Calculated properties

| Crystal | Symmetry | System | Theory | Theoretical lowest direct band-gap energy E$_{dir}$ [eV] |
|---|---|---|---|---|
| AsGa$_4$In$_3$P$_6$ | R3m | (0001)-plane biaxial strain: +1.5% | r2SCAN | 0.967 |
| Br$_2$CaH$_4$O$_2$ | C2/m | - | GW (G₀W₀@r2SCAN) | 7.954 |